Calculated properties

hexagonal ScNiIn (#189) by r²SCAN => permittivity at 633 nm (ε1) 0.63, permittivity at 633 nm (ε2) 27
cubic NiAsSe (#198) by r²SCAN => mean Bader basin volume (Ni) 11.5 Å³, mean Bader basin volume (As) 18.1 Å³, mean Bader basin volume (Se) 20.3 Å³
monoclinic C11H7N5 (#9) by r2SCAN+rVV10 shifted to the HSE06 gap => refractive index at long wavelengths 1.90, electronic permittivity 3.63, refractive index at 589 nm 1.99, birefringence at long wavelengths 0.642, birefringence at 589 nm 0.765, Abbe number 13
trigonal Cs3Na2YF9 (#164) by r²SCAN => magnetisation 0.042 T, spin polarisation at Fermi level -100 %